{"compound": "bare Si(100), with buckled dimers (p(2×2))", "system": "surface Si atom (bonded to 3 Si, and to F of the adsorbate; 0.3 Å below the adsorbate-free surface's top heavy atom; one of 3 alike) beside reacted SF4 (split into FS (on Si) and 3 × F (on Si)), coverage 0.85 per nm²", "method": "PBEsol ΔSCF on r2SCAN+rVV10 geometries", "remark": "its lab check passed, but had no case like this; other products may be lower", "core-level Si 2p3/2 binding energy (from the vacuum level of the adsorbate-free surface, calibrated to one measured line) [eV]": 105.25, "core-level Si 2p3/2 binding-energy shift (relative to the substrate's own line) [eV]": 0.91}
{"compound": "(101) surface of α-cristobalite SiO2 with a single-silanol density of 4.9 nm⁻²", "system": "surface Si atom (bonded to 4 O, and to N of the adsorbate; 1.2 Å below the adsorbate-free surface's top heavy atom) beside the adsorbed product of the step O-Hf(NEtMe)3* + N2H4 → O-Hf(NEtMe)2(NHNH2)* + HNEtMe (earlier: Hf(NEtMe)4 binds at O-H and loses NEtMe as HNEtMe), at a coverage of 0.61/nm²", "method": "HSE06 ΔSCF on r2SCAN+rVV10 geometries", "remark": "its lab check passed, but had no case like this; the product may have lower forms", "core-level Si 2p3/2 binding energy (from the vacuum level of the adsorbate-free surface, calibrated to one measured line) [eV]": 108.76, "core-level Si 2p3/2 binding-energy shift (relative to the substrate's own line) [eV]": 0.07}